Calculated properties

| compound | system | method | remark | result |
|---|---|---|---|---|
| amorphous Si3N4 with 4.3 NH2 and 4.3 NH per nm² | band of the symmetric N-H stretch of NH2 bonded to Si (3 modes per cell), 1.2 nm² cell | GGA-PBEsol | one small patch, and a learned potential made the glass | average bond length for the stretching mode 1.023 Å |
| Si(100)-(2×1):H with one H bonded to each Si of every dimer | band of the symmetric C-H stretch of CH3 bonded to O (2 modes per cell) at the reacting site after the step Si-H* + Si(nPr)(OMe)3 → Si-Si(nPr)(OMe)2* + MeOH, 1.2 nm² cell | r2SCAN+rVV10 | the product may have lower forms | average bond length for the stretching mode 1.097 Å; bond-parallel Cartesian force constant k_∥ between the two bonded atoms 28.6 eV/Å² |
| α-cristobalite SiO2(101) with 4.9 NH2 per nm² | band of the symmetric N-H stretch of weakly hydrogen-bonded NH2 bonded to Si (the lower in wavenumber of 2 such; one mode per cell) at the reacting site before the step N-H* + Hf(NEtMe)4 → N-Hf(NEtMe)3* + HNEtMe, 1.6 nm² cell | rev-vdW-DF2 | one of several forms of this termination | average bond length for the stretching mode 1.028 Å |
| hydroxylated (1̄11) face of monoclinic-phase HfO₂ with singly coordinated OH at 2.3 nm⁻² and bridging OH at 2.3 nm⁻² | band of the antisymmetric Mo-C stretch of C bonded to Mo and O (mixed with the skeletal bend at Mo bonded to five C and O; skeletal bend at C bonded to Mo and O; the lower in wavenumber of 2 such; one mode per cell) at the reacting site after the step Mo(CO)6 → Mo(CO)5* + CO, 1.3 nm² cell | GGA-PBEsol | the product may have lower forms | average bond length for the stretching mode 2.044 Å |